Within r2SCAN+rVV10, Rb2PuI6 (P-1, #2) is found to have an E_f of -1.42 eV per atom.

Within r2SCAN meta-GGA, the B–vacancy complex (B_{Be}–V_{Be}) in wurtzite BeO (P6_3mc, #186) (remark: some electrons of B_Be–v_Be(-5) may be the host's own; B_Be–v_Be(-5) may not be converged) is found to have a metastable ε(-4/-5) − Ev of 8.41 eV.

Mg on La's site in LaZn3As3 (Pnma) was studied in HSE06 hybrid DFT, where its ε(0/-1) − Ev equals 0.00 eV and its Ec − ε(0/-1) equals 0.44 eV.

Zn-site Al (Al_{Zn}) in Sr2ZnN2 (I4/mmm, #139) (growth conditions giving the lowest defect formation energy) was studied in r2SCAN with HSE06 band edges, where its defect formation energy at mid-gap equals 1.34 eV.

The Cl–O complex (Cl_{Se}–O_{Se}) in 2H-WSe2 (P6_3/mmc, #194) was studied in HSE06 hybrid DFT (remark: shallow levels aren't counted), where its highest stable charge state q_max equals 1 e and its lower limit of the stable charge-state range equals 0 e.

The (121) surface of Cu4Si (I4/m) (ending in Cu4Si over Cu4Si) was studied in r2SCAN meta-GGA, where its electron work function equals 4.94 eV.

Within r2SCAN+U, Ba5Co5O14 (C2) is found to have an atomic volume of 13.8 Å³ per atom.

the Mg3ZnO4 (210) surface (P-43m, #215) (terminated by a half layer of Mg, with 2 O beneath) was studied in r2SCAN meta-GGA, where its surface energy γ equals 1.93 J/m^2.